binary-encounter-Bethe (BEB) theory on Hartree-Fock orbitals with an ωB97M-V threshold predicts that gaseous Ru(acac)(CO)2 (name: (acetylacetonato)dicarbonylruthenium) (remark: not checked against measurements; Hartree-Fock's electronic state may differ from DFT's) has a total EI cross section (70 eV) of 23.1 Å², a total EI cross section (100 eV) of 23.4 Å², a total EI cross section (200 eV) of 19.6 Å², a total EI cross section (500 eV) of 12.0 Å² and a total EI cross section (1000 eV) of 7.43 Å².
optB88-vdW//rev-vdW-DF2 predicts that the surface reaction Si₃H₈(ads) + F(ads) → SiH₃SiH₂SiH₂(ads) + HF(ads) on Si-terminated C49 TiSi₂(021) (a < c < b setting) (remark: not checked against measurements; an adsorbate has partly split) has a reaction energy for separately adsorbed reactants and products of 0.68 eV.
a collision-limit estimate on ωB97M-V//PBE0-D3(BJ) gives the gas-phase reaction Ag(hfac)(PF3) → Ag(hfac) + PF3 (hfac: hexafluoroacetylacetonato) (remark: not checked against measurements) an upper bound on log10(k∞/s⁻¹) at 200 °C of 8.2, an upper bound on log10(k∞/s⁻¹) at 300 °C of 9.9 and an upper bound on log10(k∞/s⁻¹) at 400 °C of 11.2.
transition-state theory on rev-vdW-DF2//r2SCAN+rVV10 gives the reaction Mo(CO)6 → Mo(CO)5* + CO* at a full inhibitor layer of benzaldehyde (bound by benzaldehyde → C7H5O* + ½ H2; 2.0 per nm²) on bare W(110) (1.48 nm² cell, gas at 10 Pa) (remark: not checked against measurements; from a constrained structure, not a true saddle; with estimated vibrations) an Arrhenius activation energy referenced to the adsorbed state at 250 °C of 0.74 eV, a log10(k/s⁻¹) from the adsorbed state at 250 °C of 6.0, a base-10 logarithm of the reverse rate coefficient in s⁻¹ at 250 °C of -3.0 and a log10 of the reactive sticking probability at 250 °C of -9.7.
r2SCAN+rVV10 predicts that Ti-doped tetragonal ZrO₂ (P42/nmc) with 6.25% of the cation sites substituted (in-plane lattice fixed to the polar phase's (001) plane at -1% biaxial strain, most stable orientation of this phase, one Zr₃₀Ti₂O₆₄ special quasirandom structure) (remark: this method missed its lab check) has a mean static dielectric constant at fixed strain of 46.7, a clamped out-of-plane static dielectric constant with the c axis lying in the film plane of 64.6, a smallest eigenvalue of the static εr tensor at zero strain change of 18.6, an intermediate principal static κ at fixed strain of 53.8 and a highest principal static k value at fixed strain of 67.8.
DFT (r2SCAN) predicts that the bound C–vacancy pair, with the vacancy on the Si site, in Ni₃Si in Pm-3m, no. 221 (C adjacent to 4 Ni, counting the cost of creating the vacancy, diamond as C source, pure Si as sink for the removed atom) (remark: not checked against measurements) has a solution energy E_sol excluding zero-point energy of 4.39 eV.
PBE0-D3(BJ)//ωB97X-D3(BJ) predicts that gaseous Cu(NH3) (name: amminecopper) (remark: not checked against measurements) has a vertical ionization energy of 5.95 eV, an adiabatic IP of 5.86 eV and an EA (vertical) of 0.31 eV.
hybrid DFT (HSE06) gives interstitial C next to interstitial N in diamond cubic Si in Fd-3m (charge 0, spin 1/2, about Cs symmetry, nucleus: N with 3 Si at 1.72 to 1.77 Å, part of the defect, 2.56 Å from the atom with the most spin) an isotropic ¹⁴N hfcc of -1.05 MHz, a ¹⁴N dipolar HFCC A_dip (A∥ = A_iso + 2A_dip) of 0.21 MHz, a ¹⁴N nuclear quadrupole coupling constant of -1.92 MHz, a ηQ of 0.47, a spin-up minus spin-down electron count in the atom's Voronoi cell of -0.002 electrons and a spin-up minus spin-down p occupation in the atom's PAW sphere of -0.003 electrons.
hybrid DFT (HSE06) predicts that a Ga vacancy with 2 added H near the amorphous HfO₂/amorphous InGa₃Zn₂O₈ interface (within non-crystalline InGa₃Zn₂O₈, 3.0 Å from interface no. 1) (remark: one site in one model; a metastable level; the glass itself may hold the carrier; the passivant doesn't stay bonded at the defect; includes a wider rearrangement of the stack; an unsure charge correction; this method missed its lab check) has a (+2/+1) charge transition level above the VBM of amorphous InGa₃Zn₂O₈ of 2.21 eV and a (+1/0) charge transition level above the VBM of amorphous InGa₃Zn₂O₈ of 2.37 eV.
scalar-relativistic r2SCAN gives a two-atom system of uncharged Rb and Tc in free space (head-on impact, CM-frame energies, lowest electronic state obtained) (remark: not checked against measurements) a classical turning point at 1000 eV of 0.650 angstrom and a classical turning point at 3000 eV of 0.4649 angstrom.
rev-vdW-DF2//PBE0-D3(BJ) predicts that the gas-phase reaction SiF2I2 → SiF2I + I has an enthalpy change for the reaction at 298 K of 288.5 kJ mol⁻¹.
HSE06 on r2SCAN geometries gives a Zn atom (bonded to 5 O at 2.00 to 2.15 Å) in amorphous In-Zn oxide (In:Zn = 1:3) (defect-free, quenched sample 4) (remark: such values missed their lab check; a learned potential made the glass) a ⁶⁷Zn NQCC (C_Q) of 13.3 MHz.